Simulation summary

DFT-r2SCAN run on WPa₁₅N₁₆ (Im3̄m, cubic) finished: magnetic moment = 0.0 μB per atom
DFT-HSE06 run on HgMg₃S₄ (I4̄2m, tetragonal) finished: magnetic moment = 0.0 μB per atom
DFT-PBEsol run on CuTi₂Si₄ (Cmcm, orthorhombic) finished: magnetic moment = 0.0 μB per atom
DFT-r2SCAN run on WTbSrKO₆ (F4̄3m, cubic) (remark: 4f moments left out) finished: magnetic moment = 0.0 μB per atom
r²SCAN+rVV10 run on strontium metaniobate (Fm3̄m, cubic) finished: magnetic moment = 0.0 μB per atom
HSE06+D3 run on Cd₄HgTe₅ (R3m, rhombohedral) finished: magnetic moment = 0.0 μB per atom
HSEsol run on Ba16Ti7SiSe32 (Cm) finished: magnetic moment = 0.0 μB per atom
r²SCAN+U+rVV10 run on Mn₃Ni₂O₈ (Pmn2₁, orthorhombic) finished: magnetic moment = 0.4 μB per atom
DFT-r2SCAN run on TiP-type HfAs finished: magnetic moment = 0.0 μB per atom
HSE06+D3 run on RbInTe2 (I4/mcm) finished: magnetic moment = 0.0 μB per atom
DFT-HSE06 run on orthorhombic lanthanum iron oxide finished: magnetic moment = 0.0 μB per atom; vs measured: saturation moment per atom = 0.0088 μB (orthorhombic perovskite, single crystal, in a saturating field, weak ferromagnetic moment of canted antiferromagnet)
r²SCAN+U run on Ti₂ScO₅ (Cc, monoclinic) finished: magnetic moment = 0.1 μB per atom
DFT-HSE06 run on silver lead diphosphate (P1̄, triclinic) finished: magnetic moment = 0.0 μB per atom
r²SCAN+D4 run on Nd3NSe3 (Pnma) (remark: 4f moments left out) finished: magnetic moment = 0.0 μB per atom
r²SCAN+rVV10 run on Cu₂MgLa₂ (P4/mbm, tetragonal) finished: magnetic moment = 0.0 μB per atom
DFT-r2SCAN run on TiGe (Fm-3m) finished: magnetic moment = 0.0 μB per atom
DFT-r2SCAN run on Ni₃Zn₂SbO₈ (P4₃32, cubic) finished: magnetic moment = 0.0 μB per atom
r²SCAN+rVV10 run on LaZrTa3O11 (P6322) finished: magnetic moment = 0.0 μB per atom
DFT-HSE06 run on ZnCd₃O₄ (Pmn2₁, orthorhombic) finished: magnetic moment = 0.0 μB per atom
r²SCAN+rVV10 run on Cd₃Hg₈CuTe₁₂ (P1, triclinic) finished: magnetic moment = 0.0 μB per atom
DFT-PBEsol run on Ni₂Zr₄N (Fd3̄m, cubic) finished: magnetic moment = 0.0 μB per atom
DFT-r2SCAN run on Ni₂HfCe (Amm2, orthorhombic) finished: magnetic moment = 0.0 μB per atom
DFT-r2SCAN run on alpha-SrGeP₂O₈ finished: magnetic moment = 0.0 μB per atom
HSEsol run on Pb11BeSn4Te16 (P1) finished: magnetic moment = 0.0 μB per atom